Computed values

MACE-MPA-0 (machine-learned potential) gives a neutral B-site vacancy in orthorhombic YNi5B2 in Immm (pure-element reservoirs, 32-atom supercell) a defect formation energy of 1.62 eV. PBEsol predicts that a neutral Cu-on-Ga antisite in CuGaSnSe4 in I-4 (35-atom cell, from the pure elements) (remark: doubtful) has a defect formation energy of 1.58 eV. r²SCAN gives neutral B at an interstitial site in tetragonal CaY2SnN in P4/mmm (pure-element reservoirs, 30-atom supercell) a defect formation energy of 1.15 eV. LDA predicts that neutral Cu at an interstitial site in monoclinic Mg2ZnN2 in C2/m (pure-element reservoirs, 40-atom supercell) (remark: doubtful: it includes the strain energy of another functional's geometry) has a defect formation energy of 1.78 eV. BEEF-vdW gives a neutral Ag vacancy (next to 10 Ag and 2 Al) in Ag7Al in C2/m (32-atom cell, Ag-rich) (remark: doubtful: it includes the strain energy of another functional's geometry) a defect formation energy of 0.47 eV. HSE06 predicts that a neutral Te-site vacancy in tetragonal ScAsTe in P4/nmm (pure-element reservoirs, 24-atom supercell) (remark: doubtful: it includes the strain energy of another functional's geometry) has a defect formation energy of 1.38 eV. PBEsol predicts that a neutral O self-interstitial in trigonal BaIrRhO6 in P312 (pure-element reservoirs, 27-atom supercell) has a defect formation energy of 0.73 eV. r²SCAN-L gives a neutral Te-on-Cu antisite in tetragonal CuCo2Te4 in I41/amd (pure-element reservoirs, 28-atom supercell) (remark: doubtful: it includes the strain energy of another functional's geometry) a defect formation energy of 2.79 eV. PBEsol predicts that a neutral N-site vacancy (next to 1 In and 5 Sc) in orthorhombic Sc5In3N8 in Cmmm (pure-element reservoirs, 32-atom supercell) has a defect formation energy of 3.15 eV. MACE-MPA-0 (machine-learned potential) predicts that a neutral Ti-on-Sr antisite (site 2 of 4) in tetragonal Ba3Sr5Ti8O24 in P4/mmm (pure-element reservoirs, 40-atom supercell) (remark: doubtful: the cell's symmetry or starting geometry may have kept it from a lower structure) has a defect formation energy of 4.26 eV. r²SCAN gives a neutral Cs-site vacancy in orthorhombic Cs2AuAs in Cmcm (pure-element reservoirs, 32-atom supercell) a defect formation energy of 1.17 eV. PBEsol predicts that a neutral O-site vacancy (6-fold site) in orthorhombic LaCuO3 in Imma (pure-element reservoirs, 40-atom supercell) has a defect formation energy of 1.40 eV. rev-vdW-DF2 predicts that a neutral Pd-site vacancy (14-fold site) in monoclinic LaPd8Cu4 in C2/m (pure-element reservoirs, 26-atom supercell) (remark: doubtful: it includes the strain energy of another functional's geometry) has a defect formation energy of 1.40 eV. MACE-MPA-0 (machine-learned potential) gives a neutral Cl vacancy in Ca2NCl in P63/mmc (32-atom cell, from the pure elements) a defect formation energy of 4.35 eV. HSE06 gives a neutral La vacancy in BaMg3La2 in P4/mmm (24-atom cell, from the pure elements) (remark: doubtful: it includes the strain energy of another functional's geometry) a defect formation energy of 1.82 eV. r²SCAN+D3(BJ) gives a neutral Br-site vacancy in trigonal Li2PdBr6 in P-31m (pure-element reservoirs, 27-atom supercell) a defect formation energy of 1.28 eV.